Simulation summary

Ti3InGa2 (P4/mmm) | r2SCAN meta-GGA (remark: metallic, and in good metals electrons carry most of the heat) | electronic thermal conductivity by Wiedemann Franz at 300 K 45 W/(m K) | bulk over shear modulus 1.64 | longitudinal sound speed 5.71 km/s | transverse sound speed 3.31 km/s | mean sound speed 3.67 km/s | Debye temperature 429 K | minimum lattice thermal conductivity 1.1 W/(m K)
YNiRhB2C (I-4m2) | r2SCAN meta-GGA (remark: metallic, and in good metals electrons carry most of the heat) | electronic thermal conductivity by Wiedemann Franz at 300 K 54 W/(m K) | bulk over shear modulus 2.43 | longitudinal sound speed 6.88 km/s | transverse sound speed 3.55 km/s | mean sound speed 3.97 km/s | Debye temperature 524 K | minimum lattice thermal conductivity 1.5 W/(m K)
Al6CoSr (No. 123) | r2SCAN meta-GGA (remark: metallic, and in good metals electrons carry most of the heat) | electronic thermal conductivity by Wiedemann Franz at 300 K 47 W/(m K) | bulk over shear modulus 1.56 | longitudinal sound speed 6.57 km/s | transverse sound speed 3.86 km/s | mean sound speed 4.28 km/s | Debye temperature 478 K | minimum lattice thermal conductivity 1.1 W/(m K)
InSc2Se (No. 160) | r2SCAN meta-GGA (remark: metallic, and in good metals electrons carry most of the heat) | electronic thermal conductivity by Wiedemann Franz at 300 K (PBEsol) 15 W/(m K) | bulk over shear modulus 1.82 | longitudinal sound speed 4.91 km/s | transverse sound speed 2.77 km/s | mean sound speed 3.08 km/s | Debye temperature 324 K | minimum lattice thermal conductivity 0.73 W/(m K)
Rh3Y2Ge (No. 166) | r2SCAN meta-GGA (remark: metallic, and in good metals electrons carry most of the heat) | electronic thermal conductivity by Wiedemann Franz at 300 K 27 W/(m K) | bulk over shear modulus 2.71 | longitudinal sound speed 5.02 km/s | transverse sound speed 2.50 km/s | mean sound speed 2.80 km/s | Debye temperature 320 K | minimum lattice thermal conductivity 0.82 W/(m K)
ordered W1.5Mo1.5Al (No. 155) | r2SCAN meta-GGA (remark: metallic, and in good metals electrons carry most of the heat) | electronic thermal conductivity by Wiedemann Franz at 300 K 29 W/(m K) | bulk over shear modulus 1.78 | longitudinal sound speed 6.01 km/s | transverse sound speed 3.41 km/s | mean sound speed 3.79 km/s | Debye temperature 455 K | minimum lattice thermal conductivity 1.2 W/(m K)
Ru2YGe2 (No. 139) | r2SCAN meta-GGA (remark: metallic, and in good metals electrons carry most of the heat) | electronic thermal conductivity by Wiedemann Franz at 300 K 36 W/(m K) | bulk over shear modulus 2.18 | longitudinal sound speed 5.37 km/s | transverse sound speed 2.86 km/s | mean sound speed 3.20 km/s | Debye temperature 365 K | minimum lattice thermal conductivity 0.91 W/(m K)
Ti2ZnGa (P4/mmm) | r2SCAN meta-GGA (remark: metallic, and in good metals electrons carry most of the heat) | electronic thermal conductivity by Wiedemann Franz at 300 K 31 W/(m K) | bulk over shear modulus 1.68 | longitudinal sound speed 5.85 km/s | transverse sound speed 3.37 km/s | mean sound speed 3.74 km/s | Debye temperature 446 K | minimum lattice thermal conductivity 1.1 W/(m K)
hexagonal MnPtGa (P63/mmc) | r2SCAN meta-GGA (remark: metallic, and in good metals electrons carry most of the heat) | electronic thermal conductivity by Wiedemann Franz at 300 K (PBEsol) 56 W/(m K) | bulk over shear modulus 3.16 | longitudinal sound speed 4.27 km/s | transverse sound speed 2.01 km/s | mean sound speed 2.27 km/s | Debye temperature 273 K | minimum lattice thermal conductivity 0.76 W/(m K)
AuPd2Sc (No. 123) | r2SCAN meta-GGA (remark: metallic, and in good metals electrons carry most of the heat) | electronic thermal conductivity by Wiedemann Franz at 300 K 50 W/(m K) | bulk over shear modulus 2.46 | longitudinal sound speed 4.59 km/s | transverse sound speed 2.36 km/s | mean sound speed 2.64 km/s | Debye temperature 311 K | minimum lattice thermal conductivity 0.81 W/(m K)
PbTm3C (No. 221) | r2SCAN meta-GGA (remark: metallic, and in good metals electrons carry most of the heat) | electronic thermal conductivity by Wiedemann Franz at 300 K 24 W/(m K) | bulk over shear modulus 1.30 | longitudinal sound speed 4.10 km/s | transverse sound speed 2.53 km/s | mean sound speed 2.79 km/s | Debye temperature 296 K | minimum lattice thermal conductivity 0.65 W/(m K)
LaScNi2Ga2 (P-3m1) | r2SCAN meta-GGA (remark: metallic, and in good metals electrons carry most of the heat) | electronic thermal conductivity by Wiedemann Franz at 300 K 9.6 W/(m K) | bulk over shear modulus 5.21 | longitudinal sound speed 4.20 km/s | transverse sound speed 1.64 km/s | mean sound speed 1.86 km/s | Debye temperature 210 K | minimum lattice thermal conductivity 0.60 W/(m K)
La2CaSe3 (No. 164) | r²SCAN+rVV10 (remark: metallic, and in good metals electrons carry most of the heat) | electronic thermal conductivity by Wiedemann Franz at 300 K (r2SCAN) 15 W/(m K) | bulk over shear modulus 1.82 | longitudinal sound speed 4.50 km/s | transverse sound speed 2.53 km/s | mean sound speed 2.82 km/s | Debye temperature 278 K | minimum lattice thermal conductivity 0.59 W/(m K)
NbRhCu4 (F-43m) | r2SCAN meta-GGA (remark: metallic, and in good metals electrons carry most of the heat) | electronic thermal conductivity by Wiedemann Franz at 300 K 28 W/(m K) | bulk over shear modulus 2.41 | longitudinal sound speed 5.70 km/s | transverse sound speed 2.95 km/s | mean sound speed 3.30 km/s | Debye temperature 422 K | minimum lattice thermal conductivity 1.2 W/(m K)
RhCaSi3 (No. 107) | r2SCAN meta-GGA (remark: metallic, and in good metals electrons carry most of the heat) | electronic thermal conductivity by Wiedemann Franz at 300 K 22 W/(m K) | bulk over shear modulus 2.77 | longitudinal sound speed 6.09 km/s | transverse sound speed 3.01 km/s | mean sound speed 3.38 km/s | Debye temperature 390 K | minimum lattice thermal conductivity 1.0 W/(m K)
InZr3N (No. 63) | r2SCAN meta-GGA (remark: metallic, and in good metals electrons carry most of the heat) | electronic thermal conductivity by Wiedemann Franz at 300 K 22 W/(m K) | bulk over shear modulus 1.71 | longitudinal sound speed 5.76 km/s | transverse sound speed 3.30 km/s | mean sound speed 3.67 km/s | Debye temperature 413 K | minimum lattice thermal conductivity 0.98 W/(m K)
AgNiLa (No. 63) | r2SCAN meta-GGA (remark: metallic, and in good metals electrons carry most of the heat) | electronic thermal conductivity by Wiedemann Franz at 300 K 19 W/(m K) | bulk over shear modulus 3.00 | longitudinal sound speed 3.52 km/s | transverse sound speed 1.69 km/s | mean sound speed 1.90 km/s | Debye temperature 204 K | minimum lattice thermal conductivity 0.50 W/(m K)
Cu5Ta (No. 123) | r2SCAN meta-GGA (remark: metallic, and in good metals electrons carry most of the heat) | electronic thermal conductivity by Wiedemann Franz at 300 K 53 W/(m K) | bulk over shear modulus 3.51 | longitudinal sound speed 4.61 km/s | transverse sound speed 2.10 km/s | mean sound speed 2.36 km/s | Debye temperature 302 K | minimum lattice thermal conductivity 0.90 W/(m K)
Zr4C2SbSe (No. 187) | r2SCAN meta-GGA (remark: metallic, and in good metals electrons carry most of the heat) | electronic thermal conductivity by Wiedemann Franz at 300 K 20 W/(m K) | bulk over shear modulus 1.96 | longitudinal sound speed 5.99 km/s | transverse sound speed 3.30 km/s | mean sound speed 3.68 km/s | Debye temperature 424 K | minimum lattice thermal conductivity 1.0 W/(m K)
IrRh2Mg6 (No. 164) | r2SCAN meta-GGA (remark: metallic, and in good metals electrons carry most of the heat) | electronic thermal conductivity by Wiedemann Franz at 300 K 72 W/(m K) | bulk over shear modulus 1.91 | longitudinal sound speed 4.97 km/s | transverse sound speed 2.76 km/s | mean sound speed 3.07 km/s | Debye temperature 359 K | minimum lattice thermal conductivity 0.90 W/(m K)
Sc2GeN (No. 194) | r2SCAN meta-GGA (remark: metallic, and in good metals electrons carry most of the heat) | electronic thermal conductivity by Wiedemann Franz at 300 K 18 W/(m K) | bulk over shear modulus 1.48 | longitudinal sound speed 7.22 km/s | transverse sound speed 4.30 km/s | mean sound speed 4.76 km/s | Debye temperature 570 K | minimum lattice thermal conductivity 1.4 W/(m K)
PtPd5As (No. 123) | r2SCAN meta-GGA (remark: metallic, and in good metals electrons carry most of the heat) | electronic thermal conductivity by Wiedemann Franz at 300 K 63 W/(m K) | bulk over shear modulus 3.43 | longitudinal sound speed 4.54 km/s | transverse sound speed 2.08 km/s | mean sound speed 2.34 km/s | Debye temperature 279 K | minimum lattice thermal conductivity 0.77 W/(m K)
Ta3RhPt2 (P4/mmm) | r2SCAN meta-GGA (remark: metallic, and in good metals electrons carry most of the heat) | electronic thermal conductivity by Wiedemann Franz at 300 K 43 W/(m K) | bulk over shear modulus 2.38 | longitudinal sound speed 4.78 km/s | transverse sound speed 2.48 km/s | mean sound speed 2.78 km/s | Debye temperature 329 K | minimum lattice thermal conductivity 0.86 W/(m K)
beta-V2N (P-31m) | r2SCAN meta-GGA (remark: metallic, and in good metals electrons carry most of the heat) | electronic thermal conductivity by Wiedemann Franz at 300 K 20 W/(m K) | bulk over shear modulus 1.90 | longitudinal sound speed 8.87 km/s | transverse sound speed 4.93 km/s | mean sound speed 5.49 km/s | Debye temperature 750 K | minimum lattice thermal conductivity 2.2 W/(m K)
LaIr2Zn2B (P4/mmm) | r2SCAN meta-GGA (remark: metallic, and in good metals electrons carry most of the heat) | electronic thermal conductivity by Wiedemann Franz at 300 K 30 W/(m K) | bulk over shear modulus 1.58 | longitudinal sound speed 5.05 km/s | transverse sound speed 2.95 km/s | mean sound speed 3.28 km/s | Debye temperature 384 K | minimum lattice thermal conductivity 0.94 W/(m K)
Sc5As4Se (No. 87) | r2SCAN meta-GGA (remark: metallic, and in good metals electrons carry most of the heat) | electronic thermal conductivity by Wiedemann Franz at 300 K (PBEsol) 44 W/(m K) | bulk over shear modulus 1.45 | longitudinal sound speed 6.00 km/s | transverse sound speed 3.59 km/s | mean sound speed 3.98 km/s | Debye temperature 433 K | minimum lattice thermal conductivity 0.98 W/(m K)
RuHfP (No. 189) | r2SCAN meta-GGA (remark: metallic, and in good metals electrons carry most of the heat) | electronic thermal conductivity by Wiedemann Franz at 300 K 3.9 W/(m K) | bulk over shear modulus 2.35 | longitudinal sound speed 5.65 km/s | transverse sound speed 2.94 km/s | mean sound speed 3.29 km/s | Debye temperature 399 K | minimum lattice thermal conductivity 1.1 W/(m K)
IrLa (No. 63) | r2SCAN meta-GGA (remark: metallic, and in good metals electrons carry most of the heat) | electronic thermal conductivity by Wiedemann Franz at 300 K (PBEsol) 23 W/(m K) | bulk over shear modulus 4.01 | longitudinal sound speed 3.29 km/s | transverse sound speed 1.42 km/s | mean sound speed 1.61 km/s | Debye temperature 166 K | minimum lattice thermal conductivity 0.41 W/(m K)
AcH2 (actinium dihydride) (No. 225) | r2SCAN meta-GGA (remark: metallic, and in good metals electrons carry most of the heat) | electronic thermal conductivity by Wiedemann Franz at 300 K 37 W/(m K) | bulk over shear modulus 1.72 | longitudinal sound speed 3.70 km/s | transverse sound speed 2.12 km/s | mean sound speed 2.35 km/s | Debye temperature 271 K | minimum lattice thermal conductivity 0.66 W/(m K)
Ti2CN (No. 166) | r2SCAN meta-GGA (remark: metallic, and in good metals electrons carry most of the heat) | electronic thermal conductivity by Wiedemann Franz at 300 K 56 W/(m K) | bulk over shear modulus 1.35 | longitudinal sound speed 10.4 km/s | transverse sound speed 6.35 km/s | mean sound speed 7.01 km/s | Debye temperature 976 K | minimum lattice thermal conductivity 2.8 W/(m K)
CuPd3Sc4 (No. 123) | r2SCAN meta-GGA (remark: metallic, and in good metals electrons carry most of the heat) | electronic thermal conductivity by Wiedemann Franz at 300 K 47 W/(m K) | bulk over shear modulus 2.62 | longitudinal sound speed 5.11 km/s | transverse sound speed 2.57 km/s | mean sound speed 2.89 km/s | Debye temperature 330 K | minimum lattice thermal conductivity 0.84 W/(m K)
ScYB4 (No. 191) | r2SCAN meta-GGA (remark: metallic, and in good metals electrons carry most of the heat) | electronic thermal conductivity by Wiedemann Franz at 300 K 62 W/(m K) | bulk over shear modulus 1.00 | longitudinal sound speed 9.72 km/s | transverse sound speed 6.36 km/s | mean sound speed 6.97 km/s | Debye temperature 931 K | minimum lattice thermal conductivity 2.5 W/(m K)